{"compound": "a-HfO2 (6.7 OH/nm²)", "system": "reaction Mo(PhEt)2 → Mo(PhEt)* + PhEt (Mo(PhEt)2 = bis(ethylbenzene)molybdenum), simulation cell cross-section 1.19 nm²", "method": "r2SCAN+rVV10", "remark": "this method missed its lab check on barriers; a lower path may exist; an approximate top, which may be no true saddle; crowded by its periodic images; its electronic state is in doubt; one patch of a glass that a learned potential made; the saddle covers only part of the step", "reaction barrier from the adsorbed state [eV]": 2.14, "transition-state energy relative to the separated reactants [eV]": 0.74}
{"compound": "hydroxylated monoclinic ZrO2(-111), with 4.5 bridging OH per nm², carrying the product of Ru(chd)(CO)3 → Ru(chd)(CO)2* + CO", "system": "reaction Ru(chd)(CO)2* + H2 → Ru(chd)(CO)(H2)* + CO, simulation cell cross-section 1.33 nm²", "method": "HSE06-D3(BJ)//r2SCAN+rVV10", "remark": "not checked against measurements", "reaction barrier from the adsorbed state [eV]": 1.38, "transition-state energy relative to the separated reactants [eV]": 1.24, "reaction energy with the products still adsorbed, referenced to the separated reactants [eV]": 0.89, "energy of the separated products relative to the separated reactants [eV]": 1.24, "energy required to desorb the gaseous product [eV]": 0.35}
{"compound": "NH2-terminated α-cristobalite SiO2(101) (4.9 NH2/nm²)", "system": "reaction N-H* + Ru(tmm)(CO)3 → N-Ru(CO)3(tmm·H)* (Ru(tmm)(CO)3 = tricarbonyl(trimethylenemethane)ruthenium), simulation cell cross-section 1.63 nm²", "method": "optB88-vdW//r2SCAN+rVV10", "remark": "r2SCAN+rVV10 missed its lab check on barriers; a lower path may exist; the slab has a lower form; the surface is metastable, as it has a lower form", "reaction barrier from the adsorbed state [eV]": 1.04, "transition-state energy relative to the separated reactants [eV]": 0.35}
{"compound": "clean (100) surface of TiN", "system": "reaction Mo(cht)(CO)3 → Mo(cht)(CO)2* + CO* (Mo(cht)(CO)3 = tricarbonyl(cycloheptatriene)molybdenum) at a full inhibitor layer of pyridine (bound by pyridine → C5H4N* + ½ H2; 4.5 per nm²), simulation cell cross-section 1.78 nm²", "method": "optB88-vdW//r2SCAN+rVV10", "remark": "not checked against measurements; from a constrained structure, not a true saddle; its electronic state is in doubt", "reaction barrier from the adsorbed state [eV]": 6.78}
{"compound": "Si0.5Ge0.5(100)-(2×1):H (1 H per dimer atom)", "system": "reaction Ge-H* + B2H6 → Ge-B2H5* + H2, simulation cell cross-section 1.22 nm²", "method": "r2SCAN+rVV10", "remark": "this method missed its lab check on barriers; one random arrangement of the alloy; other bonds change too", "reaction barrier from the adsorbed state [eV]": 1.26, "transition-state energy relative to the separated reactants [eV]": 1.06}
{"compound": "pristine Ru(0001)", "system": "reaction C4H11O3Si* + H2 → Si(nBu)(OH)3 + H* at a full inhibitor layer of butyltrihydroxysilane (bound by Si(nBu)(OH)3 → SiC4H11O3* + ½ H2; 5.1 per nm²), simulation cell cross-section 1.57 nm²", "method": "optB88-vdW//r2SCAN+rVV10", "remark": "r2SCAN+rVV10 missed its lab check on layers' densities and losses", "reaction barrier from the adsorbed state [eV]": 0.69, "transition-state energy relative to the separated reactants [eV]": 0.64}
{"compound": "amorphous Si3N4 with 4.3 NH2 and 4.3 NH per nm², carrying the product of N-H* + CoCp2 → N-Co(C5H5)* + CpH", "system": "reaction Co(C5H5)* + H2 → CoH(C5H5)* + H* (with that H on an atom that held the fragment), simulation cell cross-section 1.16 nm²", "method": "r2SCAN+rVV10", "remark": "not checked against measurements; a bond of the adsorbed molecule is much longer than in the gas; includes a rearrangement of the surface; its edge-sharing tetrahedra may be unusually reactive; one patch of a glass that a learned potential made; the precursor's own reaction is doubtful; the reference surface relaxed to a lower form; the slab has a lower form", "reaction barrier from the adsorbed state [eV]": 0.76}
{"compound": "Si(100)-(2×1):Cl with one Cl per dimer atom", "system": "reaction Cl* + Si3H8 → H* + SiH(SiH3)2Cl, simulation cell cross-section 1.18 nm²", "method": "ωB97M-V//r2SCAN+rVV10", "remark": "r2SCAN+rVV10 missed its lab check on barriers", "reaction barrier from the adsorbed state [eV]": 1.72, "transition-state energy relative to the separated reactants [eV]": 1.35}
{"compound": "amorphous WO3 slab with a surface OH density of 4.1 per nm², modeling the native oxide on tungsten", "system": "reaction Mo(cht)(CO)3 → Mo(cht)(CO)2* + CO (Mo(cht)(CO)3 = tricarbonyl(cycloheptatriene)molybdenum), simulation cell cross-section 1.46 nm²", "method": "HSE06-D3(BJ)//r2SCAN+rVV10", "remark": "r2SCAN+rVV10 missed its lab check on barriers; a structure isn't fully relaxed; one patch of a glass that a learned potential made; the path was followed in a higher electronic state", "reaction barrier from the adsorbed state [eV]": 1.66, "transition-state energy relative to the separated reactants [eV]": 0.82}
{"compound": "a-InGaZnO4 (6.9 OH/nm²)", "system": "reaction Ru(PhEt)(Et-chd) → Ru(PhEt)* + Et-chd (Ru(PhEt)(Et-chd) = (1-ethyl-1,4-cyclohexadiene)(ethylbenzene)ruthenium), simulation cell cross-section 1.16 nm²", "method": "rev-vdW-DF2//r2SCAN+rVV10", "remark": "r2SCAN+rVV10 missed its lab check on barriers; a lower path may exist; crowded by its periodic images; one patch of a glass that a learned potential made; the saddle may be that of another motion; the slab has a lower form", "reaction barrier from the adsorbed state [eV]": 1.57}
{"compound": "Mo(110) surface covered by half a monolayer of oxygen on triply coordinated sites in a (2×1) pattern", "system": "reaction Ru(EtCp)2 → C14H17Ru* + H* (by C-H scission, on the surface's metal atoms; Ru(EtCp)2 = bis(ethylcyclopentadienyl)ruthenium), simulation cell cross-section 1.12 nm²", "method": "optB88-vdW//r2SCAN+rVV10", "remark": "r2SCAN+rVV10 missed its lab check on barriers", "reaction barrier from the adsorbed state [eV]": 0.79, "transition-state energy relative to the separated reactants [eV]": -0.38}
{"compound": "pristine W(110)", "system": "reaction C8H20NSi* → CH2* + C7H18NSi* at a full inhibitor layer of (tert-butyl)(dimethylamino)dimethylsilane (bound by SiMe2(tBu)(NMe2) → SiC8H20N* + ½ H2; 2.0 per nm²), simulation cell cross-section 1.48 nm²", "method": "RPBE//r2SCAN+rVV10", "remark": "r2SCAN+rVV10 missed its lab check on layers' densities and losses", "activation energy [eV]": 0.80}